## RbIn2SbO6 in P1
DFT-HSE06 results
calculated least direct gap: 4.10 eV

## La2FeReN6 in Fm-3m
DFT-r2SCAN results
volume: 11.7 Å³ per atom

## tetragonal BaRh2PbBi in I4mm, #107
DFT-r2SCAN results
volume: 26.2 Å³ per atom

## vacancy-ordered double perovskite Rb2ZrCl6 in Fm-3m, #225
DFT-r2SCAN results
energy of formation: -2.28 eV per atom

## orthorhombic AgHgSI in Pmma, #51
DFT-HSE06 results
calculated band gap: 2.35 eV

## tetragonal NaOH in I4_1md, #109
r²SCAN+rVV10 results
calculated least direct gap: 4.29 eV

## cubic WMoC in P2_13, #198
DFT-PBE results
volume: 12.4 Å³ per atom

## hexagonal ScNi2Al3 in P6/mmm, #191, compare: mixture
PBEsol against the same mixture results
energy in PBEsol above the mixture of its competing phases: 40 meV per atom

## rhombohedral AlSbO3 in R3m, #160
r²SCAN+rVV10 results
density: 5.80 g/cm³
energy above competing phases: 114 meV/atom
cohesive energy: 5.32 eV/atom

## monoclinic Gd2Zr2N3 in C2/m, #12
DFT-r2SCAN results
energy of formation: -1.60 eV per atom

## hexagonal Nb3N2 in P6_3/mmc, #194, no spin
DFT-r2SCAN results
energy of formation: -1.00 eV per atom

## cubic HfPd2Cd in Fm-3m, #225
DFT-r2SCAN results
density: 12.09 g/cm³
energy above competing phases: 2 meV/atom
cohesive energy: 4.53 eV/atom
states at Fermi level: 0.51 per eV per atom